Relaxed structures from a DFT study of these cases:
- a Si vacancy with added H near the interface of SiO2 on the polar faces of 4H-SiC
- a Si vacancy near the interface of SiO2 on the polar faces of 4H-SiC

They can include metastable forms and reference structures, such as a clean host or a free molecule. Learned potentials proposed many of the starting structures, and made any amorphous part.

A periodic cell (C91H9O63Si119, charge +3), relaxed in HSE06:
282
Lattice="11.0972 0 0 -0.4268 11.089 0 -0.8096 0.6209 25.9901" pbc="T T T"
C 4.057 4.64 0.517
C 3.152 7.63 0.62
C 4.932 1.64 0.663
C 0.962 5.307 0.735
C 6.147 6.874 0.714
C 8.27 9.04 0.723
C 10.846 0.124 0.783
C 7.955 1.054 0.753
C 1.882 2.39 0.777
C 10.006 3.059 0.806
C 7.026 3.9 0.798
C 9.177 6.076 0.818
C 0.175 8.299 0.818
C 5.297 9.826 0.794
C 2.312 10.571 0.771
Si 3.624 2.906 1.241
Si 2.744 5.859 1.172
Si 5.731 5.141 1.304
Si 4.863 8.094 1.33
Si 1.888 8.828 1.345
Si 7.026 10.336 1.28
Si 1.454 0.672 1.391
Si 6.59 2.186 1.366
Si 0.6 3.587 1.395
Si 8.73 4.329 1.403
Si -0.233 6.594 1.444
Si 7.846 7.33 1.358
Si 9.976 9.51 1.389
Si 4.028 11.052 1.371
Si 9.627 1.373 1.512
C 2.744 5.857 3.133
C 3.615 2.912 3.175
C 5.721 5.126 3.21
C 7.868 7.331 3.247
C 4.867 8.085 3.224
C 1.898 8.819 3.241
C 7.026 10.325 3.205
C 1.462 0.682 3.276
C 6.586 2.166 3.256
C 0.613 3.622 3.278
C 8.729 4.37 3.28
C -0.229 6.585 3.303
C 9.993 9.535 3.275
C 4.027 11.05 3.255
C 9.595 1.401 3.351
Si 5.302 3.402 3.846
Si 2.335 4.141 3.821
Si 4.439 6.355 3.821
Si 1.491 7.086 3.849
Si 6.582 8.585 3.831
Si 6.163 0.443 3.863
Si 3.177 1.195 3.857
Si 0.204 1.91 3.925
Si 8.291 2.646 3.893
Si 10.438 4.858 3.894
Si 7.43 5.608 3.856
Si 9.575 7.817 3.889
Si 3.598 9.321 3.863
Si 0.612 10.04 3.881
Si 8.718 10.763 3.901
C 2.336 4.147 5.744
C 4.445 6.361 5.737
C 6.582 8.582 5.744
C 6.162 0.435 5.766
C 3.175 1.195 5.768
C 0.192 1.917 5.809
C 8.289 2.649 5.783
C 5.305 3.4 5.758
C 10.436 4.867 5.783
C 7.435 5.612 5.759
C 1.488 7.093 5.756
C 9.578 7.824 5.783
C 3.6 9.323 5.768
C 0.614 10.048 5.788
C 8.717 10.771 5.791
Si 1.473 0.69 6.396
Si 9.57 1.413 6.379
Si 6.578 2.156 6.372
Si 3.604 2.915 6.381
Si 0.635 3.65 6.377
Si 8.721 4.377 6.365
Si 5.721 5.131 6.355
Si 2.755 5.865 6.378
Si -0.219 6.596 6.362
Si 7.858 7.345 6.351
Si 4.876 8.085 6.358
Si 1.901 8.817 6.383
Si 10.003 9.549 6.393
Si 7.008 10.295 6.385
Si 4.025 11.049 6.377
C 7.86 7.351 8.249
C 1.467 0.699 8.302
C 9.565 1.411 8.268
C 6.573 2.15 8.273
C 3.604 2.916 8.296
C 0.639 3.656 8.273
C 8.726 4.375 8.262
C 5.719 5.139 8.258
C 2.753 5.871 8.297
C -0.212 6.604 8.254
C 4.88 8.089 8.272
C 1.901 8.823 8.293
C 10.003 9.556 8.299
C 7.006 10.3 8.296
C 4.019 11.052 8.287
Si 10.038 3.124 8.838
Si 6.984 3.882 8.828
Si 9.169 6.128 8.802
Si 7.862 0.938 8.907
Si 4.87 1.683 8.925
Si 1.903 2.429 8.918
Si 4.025 4.639 8.914
Si 1.05 5.374 8.914
Si 6.158 6.859 8.87
Si 3.185 7.595 8.912
Si 0.194 8.322 8.891
Si 8.287 9.066 8.885
Si 5.29 9.817 8.888
Si 2.317 10.553 8.904
Si -0.673 11.292 8.896
C 10.051 3.106 10.714
C 6.977 3.88 10.694
C 9.176 6.128 10.668
C 1.9 2.444 10.844
C 4.034 4.654 10.841
C 6.169 6.875 10.811
C 3.2 7.612 10.845
C 0.188 8.321 10.8
C 8.277 9.057 10.828
C 5.273 9.836 10.795
C 2.303 10.565 10.81
C -0.686 11.299 10.807
C 7.856 0.933 10.854
C 4.864 1.693 10.87
C 1.053 5.38 10.857
Si 8.733 4.36 11.07
Si 7.902 7.296 11.28
Si 1.45 0.715 11.398
Si 9.567 1.442 11.432
Si 6.584 2.197 11.434
Si 5.764 5.132 11.373
Si -0.257 6.597 11.403
Si 4.907 8.139 11.435
Si 1.891 8.839 11.407
Si 10.009 9.566 11.367
Si 6.96 10.285 11.403
Si 3.593 2.948 11.491
Si 0.599 3.651 11.451
Si 2.773 5.894 11.474
Si 3.99 11.052 11.453
C 8.761 4.33 12.803
O 8.078 7.081 13.087
C 9.959 9.568 13.246
C 1.428 0.721 13.286
C 5.846 5.182 13.27
C 1.864 8.845 13.292
C 6.868 10.197 13.335
C 6.6 2.225 13.382
C 0.559 3.662 13.438
C 2.822 5.956 13.4
C -0.312 6.577 13.351
C 5.046 8.251 13.417
C 3.963 11.056 13.393
C 9.525 1.45 13.465
C 3.578 2.992 13.471
Si 7.655 5.391 13.743
Si 3.124 1.225 13.948
Si 8.329 2.9 13.874
Si 10.198 4.819 13.855
Si 1.42 7.132 13.927
Si 9.52 7.84 13.851
C 6.272 8.96 13.935
Si 0.586 10.075 13.872
Si 8.647 10.759 13.915
Si 6.08 0.511 13.961
Si 0.174 1.908 13.956
Si 5.342 3.487 13.976
Si 4.628 6.429 13.976
Si 3.516 9.319 14.044
Si 2.262 4.265 14.063
O 6.772 8.503 15.05
C 8.71 4.495 15.135
H 1.231 7.237 15.372
O 0.636 10.219 15.529
O 8.618 10.364 15.519
O 6.06 0.432 15.563
O 2.914 1.084 15.581
O 5.549 3.708 15.593
O 4.868 6.251 15.585
O 3.333 8.976 15.645
O 0.366 1.634 15.729
O 1.981 4.514 15.673
Si 8.385 8.759 15.695
Si 1.576 0.493 16.25
H 8.656 4.568 16.218
H -0.336 1.777 16.505
Si 5.223 4.981 16.549
Si 6.3 0.686 17.132
Si 2.413 5.161 17.109
O 2.442 6.776 17.07
Si 3.083 8.264 17.116
O 7.605 1.645 17.234
O 8.618 8.332 17.182
O 3.901 4.62 17.389
O 6.3 5.322 17.689
O 1.682 0.434 17.835
O 5.004 1.419 17.759
O 10.14 1.726 17.815
O 4.533 8.204 17.796
O 6.168 10.314 17.767
O 2.066 9.128 18.025
O 1.539 4.58 18.331
Si 8.625 2.117 18.38
H -0.268 1.933 18.469
O 8.66 3.712 18.55
Si 5.634 9.038 18.624
O 9.001 6.326 18.715
Si 8.403 7.819 18.715
O 6.819 7.999 18.957
Si 1.543 10.337 18.967
Si 4.615 2.195 19.144
O 3.046 2.582 19.208
Si 5.898 5.04 19.287
O 5.532 3.475 19.366
Si 1.945 3.678 19.639
Si 8.698 4.984 19.562
O 8.259 1.328 19.723
O 0.128 10.169 19.68
H 4.832 5.916 19.76
O 9.171 8.678 19.801
O 4.994 9.588 19.972
O 0.557 2.934 20.089
O 2.617 10.631 20.134
O 7.23 5.21 20.188
O 5.014 1.167 20.303
O 9.804 4.721 20.685
Si 10.096 9.631 20.706
Si 4.15 10.755 20.685
O 2.483 4.577 20.878
Si 8.682 1.05 21.275
Si -0.453 3.474 21.288
O 9.17 10.81 21.295
O 9.633 2.298 21.678
O 1.044 6.573 21.743
O -0.296 8.842 21.907
O 7.346 0.921 22.175
Si 1.691 5.159 22.189
O 4.566 10.643 22.229
O 0.495 4.063 22.461
Si 0.194 7.546 22.722
Si 5.641 11.525 23.088
O 9.97 6.732 23.205
O 2.542 5.454 23.518
O 5.214 1.564 23.82
O 1.155 7.926 23.969
O 8.821 4.453 24.127
O 9.725 2.028 24.329
O 4.162 3.704 24.255
O 5.075 6.009 24.326
O 3.928 8.196 24.277
O 6.669 8.264 24.303
O 2.362 10.125 24.339
O 6.193 10.68 24.325
O -0.003 11.274 24.344
O 2.632 1.596 24.383
O 8.725 10.369 24.363
Si 9.575 5.865 24.503
Si 3.697 5.17 24.63
Si 4.089 2.206 24.765
Si 5.31 7.53 24.835
Si 2.425 8.568 24.75
Si 7.326 9.676 24.861
Si 1.495 11.338 24.917
Si 9.629 11.635 24.91
Si 8.779 3.12 25.075
O -0.105 5.681 25.314
O 7.424 2.155 25.368
O 8.543 6.765 25.374
H 0.991 3.019 25.672
H 6.248 4.508 25.694
H -0.659 8.876 25.713
H 4.455 10.461 25.691

A periodic cell (C91H9O63Si119, charge +2, net moment 1 μB), relaxed in HSE06:
282
Lattice="11.0972 0 0 -0.4268 11.089 0 -0.8096 0.6209 25.9901" pbc="T T T"
C 4.057 4.638 0.517
C 3.153 7.627 0.62
C 4.933 1.637 0.663
C 0.963 5.304 0.735
C 6.148 6.871 0.713
C 8.27 9.037 0.722
C 10.847 0.12 0.782
C 7.957 1.051 0.752
C 1.883 2.388 0.777
C 10.008 3.056 0.806
C 7.027 3.897 0.797
C 9.178 6.073 0.818
C 0.176 8.296 0.817
C 5.298 9.823 0.793
C 2.313 10.568 0.771
Si 3.625 2.903 1.244
Si 2.745 5.857 1.175
Si 5.731 5.137 1.306
Si 4.864 8.092 1.333
Si 1.888 8.825 1.348
Si 7.027 10.333 1.283
Si 1.455 0.669 1.394
Si 6.592 2.183 1.368
Si 0.601 3.584 1.398
Si 8.731 4.326 1.404
Si -0.232 6.591 1.446
Si 7.847 7.327 1.359
Si 9.977 9.507 1.391
Si 4.029 11.049 1.373
Si 9.628 1.37 1.514
C 2.745 5.853 3.132
C 3.616 2.909 3.175
C 5.722 5.122 3.208
C 7.87 7.328 3.245
C 4.869 8.082 3.223
C 1.9 8.815 3.241
C 7.028 10.322 3.204
C 1.464 0.678 3.275
C 9.597 1.397 3.349
C 6.588 2.162 3.254
C 0.614 3.619 3.277
C 8.73 4.367 3.278
C -0.227 6.582 3.302
C 9.995 9.531 3.274
C 4.029 11.047 3.254
Si 5.304 3.399 3.85
Si 2.337 4.138 3.824
Si 4.441 6.352 3.825
Si 6.584 8.582 3.836
Si 6.165 0.439 3.867
Si 3.18 1.191 3.861
Si 0.206 1.907 3.928
Si 8.293 2.643 3.896
Si 10.44 4.854 3.897
Si 7.432 5.605 3.859
Si 1.493 7.083 3.852
Si 9.576 7.814 3.892
Si 3.601 9.318 3.867
Si 0.614 10.036 3.885
Si 8.72 10.76 3.905
C 2.339 4.143 5.742
C 4.448 6.358 5.736
C 6.585 8.578 5.742
C 6.165 0.431 5.765
C 3.178 1.191 5.768
C 0.195 1.913 5.808
C 8.291 2.645 5.781
C 5.308 3.397 5.756
C 10.439 4.864 5.78
C 7.437 5.609 5.756
C 1.491 7.089 5.754
C 9.581 7.82 5.78
C 3.603 9.319 5.768
C 0.616 10.044 5.786
C 8.719 10.767 5.79
Si 1.476 0.685 6.402
Si 9.572 1.409 6.384
Si 6.58 2.152 6.377
Si 3.607 2.911 6.386
Si 0.637 3.646 6.381
Si 8.723 4.374 6.369
Si 5.724 5.128 6.36
Si 2.758 5.861 6.383
Si -0.217 6.593 6.366
Si 7.86 7.341 6.357
Si 4.879 8.081 6.366
Si 1.904 8.814 6.388
Si 10.005 9.545 6.399
Si 7.01 10.291 6.393
Si 4.029 11.044 6.386
C 7.863 7.347 8.245
C 1.471 0.694 8.301
C 9.568 1.407 8.266
C 6.576 2.146 8.269
C 3.608 2.912 8.295
C 0.643 3.652 8.27
C 8.729 4.372 8.258
C 5.723 5.136 8.256
C 2.756 5.867 8.294
C -0.209 6.601 8.251
C 4.884 8.085 8.272
C 1.904 8.819 8.289
C 10.005 9.552 8.297
C 7.009 10.296 8.297
C 4.024 11.046 8.289
Si 10.04 3.12 8.84
Si 6.987 3.879 8.831
Si 9.171 6.126 8.807
Si 7.865 0.934 8.914
Si 4.875 1.677 8.932
Si 1.906 2.425 8.922
Si 4.029 4.636 8.918
Si 1.053 5.37 8.916
Si 6.163 6.857 8.881
Si 3.188 7.592 8.919
Si 0.198 8.319 8.896
Si 8.289 9.061 8.897
Si 5.296 9.81 8.906
Si 2.322 10.548 8.911
Si -0.671 11.287 8.901
C 10.056 3.103 10.71
C 6.98 3.877 10.691
C 9.178 6.126 10.665
C 7.86 0.934 10.845
C 1.904 2.439 10.842
C 4.038 4.65 10.838
C 1.055 5.375 10.85
C 6.176 6.869 10.808
C 3.2 7.607 10.837
C 0.192 8.316 10.795
C 8.282 9.05 10.827
C 5.285 9.824 10.805
C 2.309 10.559 10.809
C -0.682 11.294 10.805
C 4.869 1.687 10.869
Si 8.737 4.358 11.071
Si 7.902 7.295 11.299
Si 1.455 0.707 11.401
Si 9.568 1.438 11.435
Si 6.59 2.194 11.441
Si 0.602 3.648 11.45
Si 5.77 5.13 11.379
Si -0.254 6.594 11.406
Si 1.894 8.833 11.414
Si 10.011 9.559 11.373
Si 6.976 10.286 11.434
Si 3.599 2.942 11.495
Si 2.775 5.892 11.472
Si 4.907 8.121 11.466
Si 4.001 11.04 11.466
C 8.766 4.326 12.801
O 8.096 7.055 13.083
C 9.965 9.561 13.24
C 1.433 0.715 13.285
C 5.852 5.179 13.271
C -0.307 6.573 13.345
C 1.857 8.844 13.294
C 6.872 10.241 13.335
C 6.598 2.235 13.379
C 0.564 3.658 13.431
C 2.82 5.948 13.388
C 5.006 8.237 13.412
C 3.971 11.049 13.394
C 9.53 1.448 13.454
C 3.582 2.987 13.468
Si 7.662 5.395 13.738
Si 10.202 4.818 13.848
Si 3.137 1.214 13.945
Si 0.175 1.903 13.939
Si 8.329 2.896 13.866
Si 1.422 7.13 13.917
Si 9.524 7.839 13.869
C 6.271 8.955 13.915
Si 0.582 10.065 13.869
Si 8.633 10.749 13.897
Si 6.11 0.495 13.952
Si 5.35 3.489 13.97
Si 4.63 6.441 13.951
Si 3.535 9.293 14.036
Si 2.267 4.262 14.053
C 8.716 4.492 15.128
O 6.783 8.489 15.109
H 1.237 7.223 15.364
O 0.635 10.218 15.527
O 8.63 10.357 15.501
O 6.033 0.479 15.562
O 2.914 1.089 15.581
O 5.545 3.707 15.591
O 4.842 6.244 15.571
O 0.372 1.636 15.719
O 1.986 4.511 15.668
Si 8.335 8.753 15.68
O 3.314 8.995 15.654
Si 1.579 0.489 16.24
H 8.665 4.568 16.211
H -0.337 1.773 16.465
Si 5.215 4.986 16.532
Si 6.284 0.708 17.12
Si 2.417 5.165 17.099
O 2.44 6.779 17.075
Si 3.079 8.271 17.107
O 7.588 1.669 17.244
O 8.656 8.353 17.174
O 3.902 4.622 17.393
O 6.294 5.323 17.678
O 1.681 0.434 17.831
O 4.993 1.441 17.767
O 10.123 1.717 17.821
O 4.522 8.213 17.805
O 6.152 10.343 17.769
O 2.057 9.119 18.035
O 1.539 4.586 18.325
Si 8.617 2.126 18.381
H -0.278 1.922 18.465
O 8.664 3.72 18.561
Si 5.635 9.052 18.607
O 9.002 6.34 18.716
Si 8.413 7.84 18.689
O 6.827 8.018 18.935
Si 1.544 10.34 18.96
Si 4.609 2.209 19.15
O 3.038 2.587 19.224
Si 5.889 5.057 19.273
O 5.516 3.495 19.388
Si 1.939 3.69 19.634
Si 8.691 5.002 19.559
O 8.246 1.342 19.73
H 4.829 5.941 19.744
O 0.135 10.182 19.692
O 9.17 8.686 19.802
O 5.009 9.596 19.971
O 0.549 2.954 20.092
O 2.624 10.635 20.127
O 7.22 5.229 20.179
O 5.013 1.18 20.31
O 9.788 4.739 20.695
Si 10.093 9.64 20.701
Si 4.157 10.761 20.674
O 2.476 4.59 20.878
Si 8.68 1.061 21.273
Si -0.464 3.491 21.286
O 9.171 10.822 21.296
O 9.628 2.311 21.682
O 1.042 6.586 21.746
O -0.306 8.852 21.913
O 7.349 0.928 22.184
Si 1.685 5.168 22.187
O 4.566 10.648 22.225
O 0.485 4.079 22.463
Si 0.188 7.556 22.722
Si 5.639 11.525 23.084
O 9.968 6.735 23.207
O 2.539 5.459 23.519
O 5.214 1.563 23.824
O 1.148 7.933 23.971
O 8.824 4.45 24.127
O 9.73 2.026 24.331
O 4.154 3.702 24.253
O 5.073 6.005 24.325
O 3.925 8.191 24.277
O 6.667 8.262 24.303
O 2.366 10.124 24.342
O 6.19 10.677 24.321
O -0.003 11.268 24.345
O 2.631 1.593 24.384
O 8.723 10.368 24.364
Si 9.577 5.864 24.502
Si 3.693 5.169 24.629
Si 4.087 2.204 24.767
Si 5.308 7.527 24.836
Si 2.424 8.566 24.752
Si 7.323 9.675 24.86
Si 1.496 11.335 24.919
Si 9.63 11.632 24.911
Si 8.782 3.118 25.076
O -0.104 5.68 25.313
O 7.428 2.151 25.366
O 8.542 6.761 25.373
H 0.992 3.016 25.672
H 6.249 4.505 25.693
H -0.658 8.873 25.713
H 4.456 10.458 25.691

A periodic cell (C91H9O63Si119, charge +2, net moment 1 μB), relaxed in HSE06:
282
Lattice="11.0972 0 0 -0.4268 11.089 0 -0.8096 0.6209 25.9901" pbc="T T T"
C 4.046 4.637 0.519
C 3.137 7.62 0.6
C 4.922 1.643 0.672
C 0.959 5.301 0.735
C 6.139 6.866 0.702
C 8.265 9.03 0.714
C 10.845 0.114 0.781
C 7.958 1.044 0.751
C 1.882 2.383 0.782
C 10.01 3.05 0.808
C 7.026 3.892 0.79
C 9.174 6.068 0.817
C 0.171 8.29 0.817
C 5.294 9.821 0.795
C 2.309 10.563 0.776
Si 2.74 5.854 1.176
Si 3.62 2.904 1.254
Si 5.728 5.132 1.296
Si 4.855 8.086 1.32
Si 1.885 8.819 1.345
Si 7.027 10.326 1.283
Si 1.453 0.663 1.396
Si 6.592 2.177 1.362
Si 0.602 3.58 1.398
Si 8.732 4.319 1.401
Si -0.234 6.586 1.447
Si 7.841 7.321 1.352
Si 9.974 9.5 1.387
Si 4.026 11.047 1.374
Si 9.629 1.364 1.514
C 2.754 5.847 3.134
C 3.624 2.902 3.182
C 5.731 5.113 3.205
C 7.877 7.319 3.242
C 4.874 8.073 3.217
C 1.909 8.806 3.24
C 7.037 10.313 3.205
C 1.472 0.669 3.279
C 6.599 2.152 3.252
C 0.625 3.611 3.28
C 8.74 4.357 3.277
C -0.218 6.573 3.304
C 10.003 9.522 3.273
C 4.038 11.039 3.257
C 9.608 1.388 3.351
Si 5.317 3.39 3.849
Si 2.348 4.131 3.828
Si 4.453 6.343 3.823
Si 6.593 8.572 3.832
Si 6.177 0.43 3.867
Si 3.19 1.182 3.865
Si 0.217 1.897 3.93
Si 8.304 2.632 3.895
Si 10.451 4.845 3.897
Si 7.442 5.595 3.856
Si 1.504 7.074 3.853
Si 9.585 7.805 3.89
Si 3.611 9.308 3.867
Si 0.625 10.026 3.885
Si 8.731 10.749 3.905
C 2.362 4.132 5.747
C 4.472 6.346 5.737
C 6.605 8.566 5.743
C 6.186 0.418 5.768
C 3.2 1.177 5.774
C 0.216 1.899 5.811
C 8.312 2.63 5.781
C 5.331 3.383 5.758
C 10.46 4.851 5.781
C 7.459 5.595 5.756
C 1.514 7.076 5.755
C 9.601 7.807 5.781
C 3.624 9.306 5.77
C 0.638 10.029 5.789
C 8.74 10.753 5.792
Si 1.499 0.671 6.405
Si 9.595 1.393 6.386
Si 6.604 2.138 6.38
Si 3.631 2.898 6.389
Si 0.661 3.632 6.38
Si 8.745 4.357 6.367
Si 5.747 5.114 6.361
Si 2.785 5.85 6.386
Si -0.192 6.58 6.364
Si 7.882 7.328 6.356
Si 4.902 8.069 6.369
Si 1.928 8.799 6.392
Si 10.028 9.53 6.399
Si 7.032 10.277 6.395
Si 4.053 11.03 6.39
C -0.172 6.585 8.249
C 7.894 7.33 8.249
C 1.504 0.674 8.305
C 9.6 1.387 8.271
C 6.609 2.126 8.277
C 3.643 2.894 8.299
C 0.678 3.635 8.268
C 8.76 4.349 8.256
C 5.756 5.117 8.259
C 2.796 5.854 8.299
C 4.918 8.07 8.278
C 1.94 8.8 8.297
C 10.038 9.534 8.3
C 7.042 10.279 8.304
C 4.06 11.029 8.297
Si 10.078 3.1 8.838
Si 7.019 3.858 8.836
Si 9.208 6.102 8.794
Si 7.898 0.915 8.925
Si 4.909 1.66 8.942
Si 1.942 2.406 8.924
Si 4.065 4.617 8.924
Si 1.095 5.352 8.91
Si 6.192 6.838 8.882
Si 3.23 7.578 8.934
Si 0.233 8.304 8.9
Si 8.324 9.045 8.897
Si 5.332 9.792 8.917
Si 2.36 10.53 8.916
Si -0.636 11.267 8.906
C 9.229 6.093 10.646
C 10.104 3.08 10.706
C 7.02 3.85 10.7
C 1.949 2.417 10.838
C 4.083 4.627 10.846
C 1.115 5.353 10.835
C 6.215 6.845 10.811
C 0.237 8.3 10.808
C 8.324 9.027 10.833
C 5.332 9.807 10.826
C 2.359 10.537 10.811
C -0.639 11.269 10.812
C 7.904 0.91 10.867
C 4.911 1.666 10.883
C 3.261 7.595 10.869
Si 8.781 4.329 11.063
Si 7.949 7.258 11.261
Si 1.505 0.684 11.403
Si 9.62 1.42 11.442
Si 0.654 3.629 11.449
Si 5.812 5.105 11.388
Si -0.196 6.558 11.377
Si 1.945 8.82 11.433
Si 10.051 9.541 11.382
Si 6.63 2.169 11.466
Si 3.637 2.92 11.508
Si 2.829 5.873 11.481
Si 4.981 8.111 11.511
Si 7.019 10.26 11.454
Si 4.045 11.022 11.481
C 8.812 4.285 12.791
O 8.151 7.021 13.012
C 1.488 0.686 13.262
C 5.9 5.155 13.285
C -0.24 6.531 13.301
C 1.917 8.829 13.317
C 9.994 9.526 13.289
C 6.644 2.206 13.423
C 0.62 3.645 13.402
C 2.885 5.935 13.4
C 6.945 10.222 13.388
C 4.027 11.026 13.406
C 9.6 1.433 13.459
C 3.621 2.964 13.483
C 5.14 8.228 13.521
Si 7.717 5.345 13.738
Si 9.591 7.759 13.735
Si 10.258 4.778 13.832
Si 8.391 2.866 13.884
Si 1.476 7.108 13.915
Si 0.636 10.062 13.903
Si 8.692 10.763 13.856
Si 6.139 0.474 14.007
Si 3.172 1.181 13.965
Si 0.264 1.895 13.992
Si 5.382 3.469 13.997
Si 4.695 6.426 13.983
Si 2.303 4.249 14.062
C 6.43 8.948 14.103
Si 3.599 9.283 14.078
C 8.776 4.449 15.118
O 8.94 7.756 15.214
H 1.25 7.192 15.353
O 0.59 10.265 15.546
O 2.964 1.012 15.587
O 0.459 1.72 15.628
O 5.537 3.708 15.619
O 4.943 6.269 15.6
Si 7.682 8.71 15.622
O 8.418 10.332 15.553
O 5.615 11.46 15.622
O 1.993 4.551 15.661
O 3.33 8.999 15.683
Si 1.518 0.605 16.209
H 8.741 4.524 16.201
H 8.874 10.72 16.327
Si 5.214 4.985 16.566
Si 2.383 5.205 17.106
O 2.395 6.824 17.089
Si 3.055 8.308 17.145
Si 6.131 0.708 17.195
O 7.686 8.432 17.183
O 7.38 1.724 17.315
O 3.874 4.673 17.396
O 4.799 1.445 17.731
O 6.274 5.323 17.724
O 1.596 0.509 17.813
O 9.799 1.268 17.823
O 4.507 8.186 17.828
O 5.964 10.397 17.978
O 2.088 9.215 18.072
H -0.435 1.385 18.229
O 1.498 4.639 18.327
Si 8.519 2.099 18.39
O 8.762 3.704 18.46
O 8.777 6.417 18.63
Si 8.082 7.881 18.693
Si 5.463 9.062 18.784
Si 1.469 10.433 18.947
Si 4.5 2.21 19.136
O 2.95 2.621 19.238
Si 5.854 5.014 19.309
O 6.612 8.058 19.342
O 5.444 3.467 19.353
Si 8.665 5.006 19.45
O 9.061 8.82 19.53
Si 1.863 3.732 19.64
O 0.041 10.205 19.616
O 8.032 1.511 19.804
H 4.821 5.904 19.823
O 0.497 2.991 20.112
O 4.663 9.547 20.067
O 7.221 5.104 20.164
O 2.435 10.793 20.199
O 4.943 1.179 20.281
O 9.782 4.819 20.588
Si 9.956 9.677 20.571
Si 3.976 10.828 20.739
O 2.418 4.634 20.88
O 9.061 10.878 21.184
Si 8.592 1.14 21.273
Si -0.53 3.561 21.258
O 9.559 2.384 21.68
O 1.006 6.654 21.718
O -0.502 8.822 21.782
O 7.306 0.958 22.239
Si 1.625 5.228 22.178
O 4.456 10.752 22.272
O 0.396 4.17 22.451
Si 0.107 7.614 22.661
Si 5.593 11.559 23.118
O 9.936 6.752 23.203
O 2.483 5.515 23.518
O 5.225 1.609 23.898
O 1.079 8.042 23.898
O 8.828 4.451 24.135
O 4.058 3.71 24.231
O 9.756 2.029 24.33
O 5.045 5.993 24.319
O 3.89 8.167 24.259
O 6.647 8.254 24.295
O 6.141 10.654 24.318
O 2.605 1.594 24.392
O 2.39 10.14 24.355
O 8.69 10.382 24.351
O -0.012 11.23 24.352
Si 9.576 5.871 24.498
Si 3.644 5.187 24.616
Si 2.389 8.57 24.719
Si 4.048 2.225 24.783
Si 5.284 7.519 24.821
Si 7.297 9.674 24.849
Si 1.487 11.328 24.925
Si 9.622 11.626 24.906
Si 8.798 3.113 25.075
O -0.101 5.699 25.308
O 7.457 2.127 25.368
O 8.538 6.761 25.375
H 0.996 3.011 25.678
H 6.25 4.5 25.686
H -0.657 8.864 25.713
H 4.453 10.46 25.693
